Simulation summary

- Sc3S2 [R-3m], under uniaxial strain of +2.4% in the [0001] direction: SevenNet-l3i5 (machine-learned potential) volume 19 Å³/atom
- WNi6Sn [P4/mmm]: BEEF-vdW volume 13 Å³/atom